Calculated properties

compound; space group; case; method; result
TaO; R3̄m, no. 166; -; vdW-DF3-opt1; "N(E) within ~0.2 eV of E_F 0.426 states/eV per atom; Fermi velocity averaged over the Fermi surface 7.812 10⁵ m/s"
Ga₃NAs₂; P3m1, no. 156; -; rev-vdW-DF2; N(E) within ~0.2 eV of E_F 0.097 states/eV per atom
MoYB₄; P6/mmm, no. 191; -; DFT-PBEsol; "N(E) within ~0.2 eV of E_F 0.291 states/eV per atom; isotropic shear modulus μ (Hill approximation) 205.4 GPa; E_VRH 478.5 GPa; elastic stiffness constant C11 520.7 GPa; elastic stiffness constant C12 76.05 GPa; elastic stiffness constant C13 132.2 GPa"
AlZn₃Mg₂; R3̄m, no. 166; -; hybrid DFT (HSE06); N(E) within ~0.2 eV of E_F 0.262 states/eV per atom
Cu₃Hg₂; C2/m, no. 12; -; hybrid DFT (HSE06); N(E) within ~0.2 eV of E_F 0.243 states/eV per atom
VPd; Pmma; -; DFT (LDA); "N(E) within ~0.2 eV of E_F 1.224 states/eV per atom; Fermi velocity averaged over the Fermi surface 2.737 10⁵ m/s"
Al₂Ti; P6/mmm, no. 191; -; TM; "N(E) within ~0.2 eV of E_F 0.961 states/eV per atom; Fermi velocity averaged over the Fermi surface 2.644 10⁵ m/s"
TiZrSe₄; P2/m, no. 10; -3% [010] uniaxial strain, lateral dimensions fixed; HSE06+D3(BJ); "N(E) within ~0.2 eV of E_F 0.082 states/eV per atom; strain-induced change in total energy 8.590 meV per atom; uniaxial stress σ (positive in tension) -4.091 GPa"
NbTiLa₂Ge₂; P4̄m2, no. 115; constrained to the Y₂TiNbGe₂ lattice; DFT (r2SCAN); N(E) within ~0.2 eV of E_F 0.766 states/eV per atom
La₂CP₃; Imm2, no. 44; -; DFT (r2SCAN); N(E) within ~0.2 eV of E_F 0.365 states/eV per atom
Nb₄CN; Cmmm, no. 65; constrained to the Hf₄CN lattice; r2SCAN+D3(BJ)-ATM; N(E) within ~0.2 eV of E_F 0.727 states/eV per atom
InTiHf₃; Imm2, no. 44; under uniaxial strain of +2% in the [100] direction; DFT (LDA); "N(E) within ~0.2 eV of E_F 1.128 states/eV per atom; strain-induced change in total energy 0.948 meV per atom; uniaxial stress σ (positive in tension) 1.145 GPa"